{"compound": "Sn at the Σ11 (113)[1-10] symmetric tilt grain boundary in bcc Mo", "system": "one solute atom per 0.99 nm²", "method": "r2SCAN meta-GGA", "remark": "not checked against measurements", "surface binding energy of the solute relative to a substitutional site in bulk Mo, negative for binding, at the most stable site on either fracture surface [eV]": -2.83}